DFT results

formula & case & functional & remark & (0/-1) charge transition level above the VBM of Al$_{0.25}$Ga$_{0.75}$N [eV] \\
\hline
interstitial H near the SiO$_2$/Al$_{0.25}$Ga$_{0.75}$N interfaces on both polar faces & 2.4 Å into the amorphous SiO2 from interface 1, the metal face, (0001), of Al0.25Ga0.75N against SiO2, bonded to 1 O at charge +1, bonded to 1 Al + 1 Si at charge -1 & r²SCAN & one site in one model; a metastable level in HSE06; the H stays a proton, with its electrons on the stack's own atoms; its depth differs with its charge; the same calculation in HSE06 missed its lab check & 1.12 \\